Simulation summary

Formula, Space group, System, Theory, Remark, Result
elementary step CHCHCHCHCH* → CHCHCH* + C2H2* on NiSi(111) with mixed Ni/Si termination, -, -, rev-vdW-DF2, not checked against measurements, reaction energy at infinite separation of the adsorbed species -0.59 eV
transition state in the aqueous oxidation of the Si-Ge bond of Si(OSiH3)(GeH3)2-GeH3 (a cluster model of SiGe under its native oxide) by peracetic acid, -, "3 further explicit waters, etchant at 1 mol/L, one-step oxidation; at this point: Si-O forms, Ge-O forms, Si-Ge breaks, O-O breaks and H transfer", ωB97M-V/SMD//B3LYP-D4, -, "Wiberg bond order (WBO) of the silicon–germanium bond to the leaving group 0.73; IAO-derived charge of the silicon center 0.78 e; net atomic charge of the leaving Ge from IAO population analysis 0.21 e; WBI(Si–O, forming) 0.47"
a 6-atom Ni cluster on bare NiAl(110), -, lowest heaped or upright form, r²SCAN+rVV10, -, "shortest Ni-Ni distance in the cluster 2.31 angstrom; closest contact with a surface Al atom 2.29 angstrom; net atomic charge summed over the cluster, Bader method -1.93 e; sum of the Hirshfeld spin moments of the cluster atoms 4.6 Bohr magnetons; energy to detach the cluster from the support with its shape held frozen (positive if bound) 11.03 eV"
a-InGaZnO4 obtained at a quenching rate of 3 K ps⁻¹, -, "O atom (bonded to 1 In, 1 Ga and 2 Zn at 1.83 to 2.12 Å), defect-free, quenched sample 1", LAK on r²SCAN geometries, such values missed their lab check; a learned potential made the glass, nuclear quadrupole coupling constant C_Q of ¹⁷O -2.88 MHz
Cu(111) (clean surface), -, "Cl atom (in CH3Cl2Si; bonded to Si) of reacted SiMeCl3 (split into CH3Cl2Si (on Cu) and Cl (on Cu)), coverage 1.14 per nm²", PBEsol ΔSCF on r²SCAN+rVV10 geometries, "its lab check passed, but had no case like this; other products may be lower", binding energy Eb of the chlorine 2p3/2 level with respect to the Fermi energy after calibration to one experimental line 198.86 eV
OsSi, Pm-3m, O_i defect, RPBE + defect scattering theory, not checked against measurements; spin-orbit coupling would change it, residual resistivity per atomic percent in the dilute limit 24.1 μΩ cm per at.%
gas-phase ion-pair formation e⁻ + AsHMe → AsH⁻ + CH3⁺ + e⁻, -, -, B2GP-PLYP-D3(BJ)//ωB97X-D3(BJ), not checked against measurements, thermodynamic threshold energy at 0 K 11.24 eV
gas-phase dissociative ionization e⁻ + WF6(SMe2) → WF5(SMe2)⁺ + F + 2 e⁻, -, -, B2GP-PLYP-D3(BJ)//ωB97X-D3(BJ), not checked against measurements, thermodynamic threshold energy at 0 K 11.69 eV
Ru(0001) (clean surface), -, "O atom (in CO; bonded to C) of reacted RuCpEt(CO)2 (split into C8H10ORu (on Ru) and CO (on Ru)), coverage 0.99 per nm²", r²SCAN+rVV10, other products may be lower, length of the O–C bond 1.20 angstrom; Δz above the uppermost heavy atom of the adsorbate-free surface 2.6 angstrom
Ti(0001) (A3)/Ir(111) (A1) heterojunction, -, "listed from the bottom up, matched at 13:16 surface cells, strained by up to 1.4%, each crystal's close-packed rows turned from the last one's by 14°", PBEsol with spin–orbit coupling + Landauer transport, the same calculation in r2SCAN missed its lab check; an idealized interface; may not be converged, "resistance–area product (RA) 2.21 fΩ m²; mean probability of electron backscattering into the lower Ti for incidence from that side 54.1 %; electron reflection coefficient R (mean), top Ir side incidence 83.4 %; specific Landauer conductance (per unit area) 0.3104 ×10¹⁵ S/m²"
"Si0.5Ge0.5(100), with OH on each dimer's Si and H on its Ge, on alternate sides of the row, after replacing 1.6 OH per nm² by F", -, "removal of one surface atom as SiF(g), 1.23 nm² cell", rev-vdW-DF2//r²SCAN+rVV10, not checked against measurements; an upper bound; one random arrangement of the alloy, "lowest removal energy found among the sites, with any ligands supplied by the surface 5.04 eV"
"charge-compensated Cd-doped Hf0.5Zr0.5O2, space group Pbcn (No. 60), 3.12% cation-site doping, 1.56% of O sites vacant", -, "stress-free, one quasi-random Zr16Hf15CdO63 cell", HSE06 on r²SCAN+rVV10 geometries, not checked against measurements, energy relative to the polar o-phase (Pca2_1) 45.3 meV per formula unit
gas-phase reaction BH2(SMe) → BH2 + SMe, -, -, a collision-limit estimate on ωB97M-V//PBE0-D3(BJ), not checked against measurements, log10 of the upper limit to the high-pressure-limit rate constant (s⁻¹) at 200 °C -33.8; log10 of the upper limit to the high-pressure-limit rate constant (s⁻¹) at 300 °C -24.7; log10 of the upper limit to the high-pressure-limit rate constant (s⁻¹) at 400 °C -18.3
bare Si(100) in the p(2×2) buckled-dimer reconstruction, -, "Cl atom (bonded to Si of the surface) of reacted SiH3Cl (split into SiH3 (on Si) and Cl (on Si)), coverage 0.85 per nm²", r²SCAN on r²SCAN+rVV10 geometries, other products may be lower, "net Bader charge of the chlorine atom in the ground state -0.77 e; Cl Bader charge (core-hole state, incl. hole charge) -0.03 e; screening electrons gained by the adsorbate with the core hole (Bader count, which overstates charge transfer) -0.01"
O vacancy near the amorphous Al2O3/amorphous InGaZn4O7 interface, -, "0.1 Å into the amorphous Al2O3 from interface 1, total charge +1, reaction: H in the O vacancy → the vacancy + H on a nearby anion", r²SCAN + transition-state theory with a kT/h prefactor, one path at one site in one model; not checked against measurements, "log10(k_forward [s⁻¹]), ZPE included, at 125 °C -5.2; log10(k_forward [s⁻¹]), ZPE included, at 400 °C 2.4; log10 k_−1 (k_−1 in s⁻¹, reverse step, ZPE-corrected) at 125 °C 3.3; log10 k_−1 (k_−1 in s⁻¹, reverse step, ZPE-corrected) at 400 °C 7.5"
gaseous c-C4H8, -, name: cyclobutane, ωB97X-D3(BJ), -, bond length between C and H 1.093 angstrom; internuclear distance of the C–C bond 1.547 angstrom